GaP (F-43m), recoiling P atom, bonded to 4 Ga, 144-atom cell at 0 K, kicked along [0.75 0.4 1], 54° from pointing at a bonded neighbour, on a line that passes 1.3 Å from the P atom 3.6 Å ahead, one trajectory after a recoil of 18.8 eV; r2SCAN molecular dynamics; final number of gallium vacancies (V_Ga): 0.00; final number of phosphorus vacancies (V_P): 1; number of surviving interstitials, off-site atoms and antisites: 2; number of atoms relocated to another lattice site of their own species: 0.00; final displacement of the primary knock-on atom: 4.8 Å
the gas-phase dissociation LaCl2(NHtBu)⁺ (rearranged) → LaCl(NHtBu)⁺ + Cl; ωB97M-V//ωB97X-D3(BJ) (remark: not checked against measurements); D(0 K): 2.64 eV
the reaction AlH3(N(CH3)3)* → AlH2(N(CH3)3)* + H* on Mo(110) precovered with 2.3 (Cp) per nm², 1.75 nm² cell; harmonic transition-state theory on r2SCAN+rVV10//rev-vdW-DF2 (remark: the same calculation in rev-vdW-DF2 missed its lab check on clean surfaces' barriers; may be too fast, as any rise to the separated fragments isn't counted); common logarithm of the reaction probability per surface collision from the gas phase at 300 °C, layer blocking not included: 0.0
amorphous Ga-Zn oxide (Ga:Zn = 2:1), O atom (neighbours Ga at 1.82 Å (which has 4 O), Ga at 1.84 Å (4 O), Zn at 2.05 Å (4 O)), defect-free, quenched sample 4, 1 eV broadening, energy scale calibrated to ZnO's measured peak; LAK with a full core hole on r2SCAN geometries (remark: not checked against measurements; a learned potential made the glass); absolute height of the 1st of 3 peaks in the oxygen K-edge absorption spectrum: 1.05 Mb; O K-edge absorption cross section at the 2nd of 3 peaks: 0.92 Mb; σ_peak (O K-edge XAS, peak 3 of 3): 0.37 Mb
niobium trialuminide (No. 139), D0₂₂, [101] uniaxial-stress tension (transverse and shear stresses zero); r2SCAN meta-GGA; dilatation at 1% applied strain in tension: 0.7 %; dilatation at 2.5% applied strain in tension: 1.7 %; dilatation at 5% applied strain in tension: 3.5 %; dilatation at 7.5% applied strain in tension: 5.2 %; dilatation at 10% applied strain in tension: 6.9 %; dilatation at 12.5% applied strain in tension: 8.5 %
F interstitial at the Al3Sc(111)/wurtzite AlN(000-1) CSL interface with N-terminated AlN, interfacial solute density of one atom per 1.16 nm², 4:13 surface cells in coincidence at 13.9°, AlN side strained by 3.2% and 3.2%; DFT (PBEsol) (remark: the same calculation in r2SCAN missed its lab check; an idealized interface, with no sites tried inside the AlN; the conductor would break within itself first; the fracture surfaces are metastable); Rice-Wang ΔW_sep per solute, solute retained on the cleaved Al3Sc surface (< 0 embrittling): -0.90 eV
hexagonal gallium nitride, Rh at an interstitial site, charge 0, spin 1/2, about C1 symmetry, nucleus: Ga with 3 N at 1.87 to 2.23 Å and 1 Rh at 2.21 Å, 2.21 Å from the atom with the most spin; HSE06 hybrid DFT (remark: the isotropic part lacks core polarization); ⁶⁹Ga isotropic hyperfine coupling: 59.6 MHz; b(⁶⁹Ga) (axial hf term, A∥ = a + 2b): 4.54 MHz
Si(100)-(2×1), with one Br on each dimer atom, one impact of a neutral 50 eV Ar atom, incident at 55° from the normal, on a line that passes 1.80 Å from Br 2.1 Å above the top and 1.84 Å from Br 2.1 Å above the top, slab at 0 K, depths below the host's highest atom, negative above it; r2SCAN molecular dynamics (remark: one trajectory, not a mean); E_kin,slab(t = 26 fs): 0.04 eV; E_kin,slab(t = 30.4 fs): 0.30 eV; E_kin,slab(t = 77.1 fs): 6.45 eV; E_kin,slab(t = 104.2 fs): 8.87 eV; E_kin,slab(t = 133.9 fs): 20.01 eV; E_kin,slab(t = 224.8 fs): 7.74 eV
H interstitial in an amorphous Sn-Zn mixed oxide (Sn:Zn = 2:1 by moles of metal), mean of the values at the individual sites; DD-PBE0 (remark: a learned potential made the glass; not checked against measurements; in r2SCAN it would probably ionise first at most sites; a larger cell would probably lower r2SCAN's barrier at some sites); lowest single-jump barrier, M–H → M′–H, charge -1: 0.84 eV
clean (010) surface of the β polymorph of Ga2O3, band of the symmetric C-H stretch of CH3 bonded to N (2 modes per cell) at the reacting site after the step SiMe3(NMe2) → SiMe3* + NMe2*, simulation cell of 1.4 nm²; r2SCAN+rVV10 (remark: such values missed their lab check in r2SCAN+rVV10; the product may have lower forms); intensity-weighted ⟨ν̃_harm⟩: 2994 cm^-1; 0→1 transition wavenumber (Morse oscillator estimate): 2864 cm^-1; harmonic wavenumber with deuterium substituted for hydrogen: 2151 cm^-1
Al8SbAs7 (No. 216), Re-on-Al substitution, site 16e of an ordered alloy, neighbours 3×As and 1×Sb, ⟨d⟩ = 2.49 Å, all Δμ = 0 (elemental references); r2SCAN with HSE06 band edges (remark: not checked against measurements); defect formation energy E^f for a mid-gap Fermi level: 3.88 eV; favoured charge state with the Fermi energy at the middle of the band gap: 0.00 e
wurtzite aluminum nitride, Pt-on-Al substitution, charge +2, spin 1/2, about Cs symmetry, nucleus: N with 4 Al at 1.86 to 1.91 Å, 4.78 Å from the atom with the most spin, mean of 2 alike; HSE06 hybrid DFT; nitrogen-14 hyperfine interaction tensor eigenvalue closest to zero: 1.50 MHz; ¹⁴N principal hyperfine coupling constant (middle by magnitude): 1.51 MHz; A(¹⁴N) principal value (largest in magnitude): 4.74 MHz; core spin-polarisation contribution to the ¹⁴N Fermi contact term: -1.01 MHz
non-crystalline Ga-Zn oxide of metal composition Ga:Zn = 5:1, O atom (bonded to 2 Ga and 1 Zn at 1.81 to 2.03 Å), sample 6, generated by quenching, no defect introduced; LAK on r2SCAN geometries (remark: such values missed their lab check; a learned potential made the glass; the sign means little, as η is near 1); C_Q (e²qQ/h) of ¹⁷O: -4.70 MHz
antipolar orthorhombic (Pbca) Hf0.5Zr0.5O2 where La occupies 6.25% of the cation sites and the O sublattice has 1.56% compensating and 3.12% uncompensated vacancies, 0 GPa, Hf15Zr15La2O61 quasirandom supercell, single configuration; HSE06 on r2SCAN+rVV10 geometries (remark: not checked against measurements); HOMO offset relative to the polar orthorhombic Pca2_1 phase, with levels aligned at the anions: 0.12 eV; conduction-band-minimum shift from the polar Pca21 phase's value, anion-aligned: 0.20 eV
polar orthorhombic (Pca21) HfO2 with Sc on 12.5% of the cation sites and Mo on 6.25% of the cation sites, cell relaxed to zero stress, single Hf26Sc4Mo2O64 SQS, all units switched together through Pbcm, oxygen penetrating the cation planes; r2SCAN meta-GGA (remark: the same calculation in r2SCAN+rVV10 missed its lab check; real films switch at far lower fields); theoretical intrinsic coercivity from the steepest slope of the polarization-reversal path, forward: 19.5 MV/cm; Ec (intrinsic, max. path slope, backward): 19.4 MV/cm
amorphous InGaZnO4 of low density (5.24 g/cm³), O atom (neighbours Ga at 1.75 Å (which has 4 O), Zn at 1.90 Å (4 O), In at 2.16 Å (4 O); 3.3 Å from the defect) at an O vacancy with one H 2.5 Å away (charge -1; as H on metal; the missing O was bonded to 2 In and 2 Zn; the metals nearest to the vacant site are In at 1.7 Å, Zn at 1.8 Å, In at 2.1 Å, Zn at 2.3 Å and Ga at 3.4 Å); r2SCAN meta-GGA (remark: such values missed their lab check; a learned potential made the glass; it may ionize in a larger cell; metals trap two of the electrons, and in HSE06 such forms are almost never as stable as charge +1); C_Q (e²qQ/h) of ¹⁷O: 4.68 MHz; quadrupolar asymmetry parameter ηQ: 0.59
gaseous Cu(hfac)2, name: bis(hexafluoroacetylacetonato)copper; PBE0-D3(BJ)//ωB97X-D3(BJ) (remark: not checked against measurements; the double hybrid and the other functionals disagree); vertical electron affinity EA_v: 1.98 eV
α-cristobalite SiO2(101) with 4.9 single silanols per nm², Zr atom (in C9H17N2O3Zr; bonded to 2 N and 3 C, and to O of the surface) of the adsorbed product of the step O-Zr(C5H5)(NMe2)2* + O3 → O-Zr(NMe2)2(C5H5O3)* (earlier: ZrCp(NMe2)3 binds at O-H and loses NMe2 as HNMe2), coverage 0.61 per nm²; PBEsol ΔSCF on r2SCAN+rVV10 geometries (remark: not checked against measurements; the product may have lower forms; less sure for a transition metal in a compound); Zr 3d5/2 core-level shift (CLS) vs. gas-phase CpZr(NMe2)3 Zr bonded to 3 N and 5 C: 0.66 eV
electron-attachment-induced CO loss from gas-phase Ni(CO)(PF3) giving Ni(PF3)⁻; CCSD(T)//ωB97X-D3(BJ) (remark: not checked against measurements; some of this molecule's thresholds have a large triples correction; spin-contaminated); 0 K thermochemical threshold energy: 1.17 eV
ZrSi2 (Cmcm), La migration by the vacancy mechanism, on Si's site, paired with a vacancy of Si, axes c < a < b; RPBE on r2SCAN geometries (remark: the same calculation in r2SCAN missed its lab check); activation energy for diffusion with a frozen-in vacancy concentration: -0.43 eV
h-boron nitride (No. 194), C–C complex (C_N–C_N), at the measured lattice, charge +1, spin 1/2, about C2v symmetry, nucleus: N with 3 B at 1.42 to 1.46 Å, 2.56 Å from the atom with the most spin; HSE06 hybrid DFT; ¹⁴N isotropic hyperfine coupling constant: 4.54 MHz; nitrogen-14 anisotropic hyperfine parameter (A∥ − a)/2: 6.68 MHz; quadrupolar coupling constant CQ for nitrogen-14: 1.10 MHz; electric field gradient asymmetry parameter: 0.76; N↑ − N↓ in the atom's Voronoi cell: 0.124 electrons; s-orbital spin population in the atom's PAW sphere: 0.003 electrons
non-crystalline In-Ga oxide of metal composition In:Ga = 2:1, O atom (neighbours Ga at 1.91 Å (which has 5 O), In at 2.04 Å (5 O), In at 2.07 Å (5 O); 3.92 Å from the defect) at an O vacancy (charge +2; the missing O was bonded to 3 In and 1 Ga; nearest metals Ga at 1.8 Å, In at 2.1 Å, In at 2.1 Å, In at 2.6 Å and Ga at 3.8 Å), broadening of 1 eV, energy axis shifted so the ZnO peak matches experiment; LAK with a full core hole on r2SCAN geometries (remark: such values missed their lab check; a learned potential made the glass; includes a lasting rearrangement of the glass); O K-edge absorption onset at a cross section of 0.25 Mb: 531.63 eV; centroid energy of the O K-edge absorption spectrum between 528 and 548 eV: 538.51 eV; O K-edge XANES peak energy (peak 1 of 4): 534.0 eV; E_peak (O K-edge XAS, 2nd of 4 peaks): 537.0 eV; position of the 3rd of 4 oxygen K-edge X-ray absorption peaks: 539.9 eV; energy of the 4th of 4 peaks in the oxygen K-edge X-ray absorption spectrum: 544.2 eV
N2H4(ads) → NH2NH(ads) + H(ads) on Ru(0001) at a CO precoverage of 9.8 nm⁻², A = 1.02 nm²; harmonic transition-state theory on optB88-vdW//rev-vdW-DF2 (remark: the same calculation in rev-vdW-DF2 missed its lab check on clean surfaces' barriers; any barrier to entering the layer is left out); common logarithm of the reaction probability per surface collision from the gas phase at 300 °C, layer blocking not included: 0.0
a single Ni adatom at an A step (with a square microfacet) of Ti(0001); DFT (PBEsol) (remark: the program warned about an electronic state); energy at the lower step edge relative to the terrace: -0.526 eV
m-zirconia, C–Nb complex (C_O–Nb_Zr), global-minimum configuration found for each charge state; HSE06 hybrid DFT (remark: not checked against measurements); relaxation volume ΔV_rel of the -1 charge state, Fermi energy at the valence band edge: 0.9 Å³; relaxation volume in charge state -1 with the Fermi level at the conduction band minimum: 1.5 Å³; slope of defect formation energy vs. (001) biaxial tensile strain, charge state -1, Fermi level at VBM: -30 meV/%; strain coefficient of the formation energy for uniaxial stress along [100], tension positive, charge state q = -1, EF = VBM: -38 meV/%
reaction Ru(acac)2(CO)2* → Ru(CH3C(O)CC(CH3)O)(acac)(CO)2* + H* on Al-terminated RuAl(100) precovered with 2.5 CH3 per nm², 1.61 nm² cell, acac: acetylacetonate; RPBE//rev-vdW-DF2 (remark: the barrier may be far too high, as the path may not begin at the reactant's lowest pose; any barrier to entering the layer is left out); apparent activation barrier, referenced to the gas-phase reactant: -0.16 eV
HfZrO4 (Pc), N on O's site next to Sr on Hf's site, polar orthorhombic phase, Hf and Zr in alternate (001) planes, charge 0, spin 1/2, on the O site with 2 Hf and 1 Zr at a mean 2.11 Å, about C1 symmetry, nucleus: N with 1 O at 1.38 Å, 1 Hf at 2.17 Å, 1 Zr at 2.19 Å and 1 Sr at 2.70 Å, part of the defect and with the most spin; HSE06 hybrid DFT; atomic p spin population ρp (PAW sphere): 0.506 electrons
the gas-phase ligand exchange Hf(N(CH3)2)4 + SiH2Cl2 → Hf(N(CH3)2)3Cl + SiH2ClN(CH3)2; ωB97M-V//ωB97X-D3(BJ) (remark: not checked against measurements; a far lower saddle may exist); singlet TS enthalpy at 298 K with respect to the isolated reactants (step 2 of 2): -51.4 kJ mol⁻¹
Ru-site P at the commensurate RuAl(110)/3C-SiC(111) heterointerface, Si-terminated on the SiC side, interfacial solute density of one atom per 1.64 nm², 13:20 surface cells in coincidence at 16.1°, SiC side strained by 0.8% and -1.3%; r2SCAN meta-GGA (remark: not checked against measurements; an idealized interface, with no sites tried inside the SiC; the host has moments that may be an artifact); solute binding energy at the most stable site relative to a substitutional site in bulk RuAl, negative if bound: -0.91 eV
Ni3Sn4 (C2/m), Ni3Sn4-type structure, axes b < c < a, β = 105°, in shear on (001) along [010], other stresses relaxed; r2SCAN meta-GGA; min. phonon freq. (16.3% shear strain, small-supercell q-points, excl. Γ acoustic modes, imaginary if < 0): 1.73 THz
amorphous phase of In-Ga-Zn-O with 3:2:1 cation stoichiometry, In atom (bonded to 5 O; to 6 O without the defect; 2.26 Å from the defect) at an O vacancy (charge 0; the missing O was bonded to 4 In; nearest metals In at 1.7 Å, In at 2.1 Å, In at 2.1 Å, In at 2.3 Å and Ga at 3.3 Å); r2SCAN meta-GGA (remark: such values missed their lab check, which had only other elements; a learned potential made the glass); ¹¹⁵In nuclear quadrupole coupling constant (C_Q): -192 MHz; quadrupolar asymmetry parameter ηQ: 0.80
reaction Ti(N(CH3)2)4(g) + 2 SiH3Cl(g) → TiSi2(s) + 2 HN(CH3)2(g) + 2 CH3NCH2(g) + 2 H2(g) + 2 HCl(g); RPBE//rev-vdW-DF2 (remark: this method missed its lab check, putting depositions too far uphill); E_elec(products) − E_elec(reactants): 3.09 eV; reaction free energy ΔG(T = 200 °C, pi = 1 bar for each gas): -0.24 eV; reaction free energy ΔG(T = 300 °C, pi = 1 bar for each gas): -0.88 eV; reaction free energy ΔG(T = 400 °C, pi = 1 bar for each gas): -1.52 eV